Calculated properties

Within PBE, S2Sn (Pa-3, no. 205) (remark: doubtful) is found to have a Hill-averaged shear modulus G_H of 21.01 GPa, a VRH Young's modulus of 57.42 GPa, an elastic constant C11 of 89.20 GPa, an elastic constant C12 of 63.16 GPa, an elastic constant C44 of 28.94 GPa and a ν (Hill average) of 0.367.